Q: What does r²SCAN+U give for ScVSbO<sub>6</sub> in C2/c (at 300 K)?
A: The median mean free path (MFP) of heat-conducting phonons is 41 nm, the median speed of heat-carrying phonons is 3.6 km/s and the thermal-conductivity-weighted median phonon lifetime is 8.2 ps.

Q: What does r2SCAN give for RbBa2(N3)5 in P2/c (remark: without LO-TO splitting)?
A: The maximum zone-center phonon frequency (no LO-TO splitting) is 2183 cm-1.

Task: estimate the r2SCAN result for Cs<sub>2</sub>NaGaF<sub>6</sub> in R-3m (at 300 K).
Answer: phononic part of the thermal conductivity 1.2 W/m-K, κ<sub>L</sub> (isotopically pure) 1.2 W/m-K, phonon thermal conductivity for a grain size of 100 nm 0.99 W/m-K, lattice contribution to the thermal diffusivity 0.54 mm²/s, C<sub>V</sub> 2.18 MJ/(m³ K) and heat-capacity-weighted anharmonic linewidth (% of frequency) 5.4

Q: What does r2SCAN give for zinc sulfide in P3m1 (remark: signs depend on the cell's orientation)?
A: The piezo coefficient d15 is -3.0 pC/N, the piezo coefficient d22 is 0.0 pC/N, the piezo coefficient d31 is -0.9 pC/N and the piezo coefficient d33 is 1.6 pC/N.

Task: estimate the r²SCAN+SOC result for Cu<sub>2</sub>ZnO<sub>4</sub> in I4<sub>1</sub>/amd (remark: The undoped crystal's own electrons and holes change the coefficient by 10 μV/K or more up to 10¹⁹ per cm³ at 600 K and up to 10²⁰ at 900 K, and the second set's often at heavier doping and lower temperature too. Those values, of which some even have their sign reversed, hang on the gap, and on giving electrons and holes the same relaxation time. r2SCAN usually makes a gap too narrow. HSE06 gives these bands a gap of 2.26 eV).
Answer: intrinsic carrier density at 300 K 1.8e+15 cm^-3, intrinsic carrier density at 600 K 2.7e+18 cm^-3 and intrinsic carrier density at 900 K 3.7e+19 cm^-3

Q: What does r²SCAN+SOC give for electrons in Sr<sub>3</sub>P<sub>3</sub>N<sub>7</sub> in P2/c?
A: The thermopower at 900 K for a doping level of 1e+18 cm⁻³ is -764 uV/K, the thermopower at 900 K for a doping level of 1e+19 cm⁻³ is -565 uV/K, the thermopower at 900 K for a doping level of 1e+20 cm⁻³ is -367 uV/K and the thermopower at 900 K for a doping level of 1e+21 cm⁻³ is -170 uV/K.

Task: estimate the r2SCAN result for Nb<sub>2</sub>FeNiSn<sub>2</sub> in I-42d (at 300 K).
Answer: third-order force as a percentage of the second-order force for classical thermal displacements 12, percentage contribution of four-phonon processes to the scattering of heat-carrying phonons 3 and off-diagonal contribution to lattice thermal conductivity in percent 2

Task: estimate the r2SCAN result for HZO in I4<sub>1</sub>md.
Answer: shortest Hf–O distance 2.09 Å and shortest Zr–O distance 2.10 Å